First-principles data

tetragonal La2O (space group P4/mmm) / rev-vdW-DF2 / ΔEf -1.99 eV per atom
triclinic Bi8La10O27 (space group P1) / DFT-r2SCAN / ρ 7.10 g/cm³ / decomposition energy (negative if stable) 3 meV atom⁻¹ / cohesive energy per atom 5.65 eV per atom
orthorhombic SnK2O3 (space group Pnma) / DFT-r2SCAN / ΔEf -1.78 eV per atom
tetradymite Bi2Te2S / AMSET without the carriers' screening of phonons (r²SCAN's bands fitted to HSE06's, with spin-orbit coupling) / p-type Seebeck coefficient S (10¹⁹ cm⁻³, 600 K, AMSET) 170 uV/K / 1/τ_POP (holes, pure crystal, 600 K) 133.6 per ps
monoclinic MnCuO2 / Boltzmann equation in r²SCAN+U (remark: without scattering by spins) / r2SCAN+U Boltzmann-transport phonon thermal conductivity anisotropy factor (highest/lowest direction) at T = 300 K 3.05 / lattice thermal conductivity κl along the lowest-conductivity direction, calculated with r²SCAN+U at 300 K 10.23 W/mK / average lattice thermal conductivity at 300 K from the Boltzmann transport equation with r2SCAN+U 23.36 W/mK
rhombohedral Zr4BaS8 (space group R-3m), anion: S / DFT-r2SCAN / hydrolysis reaction energy ΔE for H2S generation -1.26 eV per H₂O
A15 AuZr3, (210) surface / DFT-r2SCAN / surface energy per unit area 1.91 J/m^2
hexagonal SnMgNa2 (space group P6_3/mmc) / DFT-r2SCAN / bulk modulus B 26 GPa
orthorhombic RbYTe2O6 (space group Pnma), (101) surface / DFT-r2SCAN / surface energy per unit area 0.32 J/m^2
orthorhombic GaMg2PN4 (space group Pmn2_1) / strained cells' levels (r²SCAN, without spin-orbit coupling) / deformation potential constant E1 for electrons 5.3 eV
tetragonal InMg2AgTe4 (space group I-42m) / HSE06 with spin-orbit coupling / computed bandgap energy 1.79 eV
BiZrO4 (space group P-1) / strained cells' levels (r²SCAN, without spin-orbit coupling) / deformation potential constant E1 for electrons 2.2 eV